First-principles data

LDA gives Nb3W6TaMo2 (space group #71) (remark: doubtful: it includes the strain energy of another functional's geometry) an energy of mixing from NbW2Mo and NbW2Ta in the Immm structure of -7.685 meV/atom.